Rb3(CO3)F (R-3c) by PBE → formation energy from the elements -2.0 eV/atom
RbH2PO4 (I-42d) by r2SCAN → formation energy from the elements -1.9 eV/atom; vs measured: formation enthalpy = -1569.7 kJ/mol (298 K)
hexagonal KZnP3O9 (P-6c2) by r²SCAN0 → formation energy from the elements -2.4 eV/atom
monoclinic manganese(II) pyrovanadate (C2/m) by r2SCAN → formation energy from the elements -2.3 eV/atom
cubic Ti2NbGa (F-43m) by PBE → formation energy from the elements -0.1 eV/atom
orthorhombic ZrNbAs (Pnma) by r2SCAN → formation energy from the elements -1.0 eV/atom
orthorhombic chromium thiobromide (Pmmn) by r2SCAN → formation energy from the elements -1.1 eV/atom
monoclinic Ag2NiMnO4 (P2/m) by r²SCAN+U → formation energy from the elements -1.2 eV/atom
orthorhombic CsBaGaBi2 (Ima2) by r²SCAN+rVV10 → formation energy from the elements -0.7 eV/atom
tetragonal RaAg2Hg2S4 (P4/nbm) by r²SCAN+rVV10 → formation energy from the elements -0.7 eV/atom
trigonal NaCaFeF6 (P312) by r²SCAN+U → formation energy from the elements -3.2 eV/atom
KLaAlF7 (C2/m) by r²SCANh → formation energy from the elements -4.0 eV/atom
orthorhombic Cs2PtBi2 (Cmcm) by r²SCAN+rVV10 → formation energy from the elements -0.3 eV/atom
GeP (I4mm) by r²SCAN+D4 → formation energy from the elements 0.1 eV/atom; vs measured: GeP (C2/m): formation enthalpy = -21 kJ/mol (298.15 K)
CsTlO2 (R-3m) by HSE06+D3 → formation energy from the elements -1.0 eV/atom
monoclinic Lu4B2O9 (Cm) by PBE0 → formation energy from the elements -3.3 eV/atom